Calculated properties

Sn(NMe2)4 adsorbed on hydroxylated monoclinic HfO2(-111), with 2.3 terminal OH, 2.3 bridging OH and 2.3 H2O per nm², coverage 0.76 per nm², intact
functional: r2SCAN+rVV10
remark: at best metastable, as a reacted form is lower in r2SCAN+rVV10; a bond of the surface opens
shortest bond length between an N atom of the adsorbate and an Hf atom of the surface: 2.37 angstrom
shortest bond length between an Sn atom of the adsorbate and an O atom of the surface: 2.43 angstrom
shortest O-H···N hydrogen bond length, from surface H to acceptor N: 1.85 angstrom
largest change in Sn-N bond length on adsorption: 0.152 angstrom
largest change in C-N bond length on adsorption: 0.031 angstrom
largest change in C-H bond length on adsorption: -0.017 angstrom